Computed values

Compound  System  Theory  Remark  E$_{seg}$ relative to a substitutional site in bulk Ru (negative if bound) [eV]
V-doped (10$\bar{1}$2)[1$\bar{2}$10] symmetric tilt GB in hcp Ru  substituted for the most compressed Ru atom, one solute atom per 0.69 nm² of grain boundary  r²SCAN  this method missed its lab check  -0.42
aluminum at the coincidence-lattice interface between Ru(0001) and the Si-terminated (111) face of cubic 3C-SiC  solute at the most open of the Ru sites, 0.76 nm² of interface per solute, matching 4:3 surface unit cells, rotated 30°, SiC at 1.4% and 1.4% strain  r²SCAN  not checked against measurements; an idealized interface, with no sites tried inside the SiC  -0.60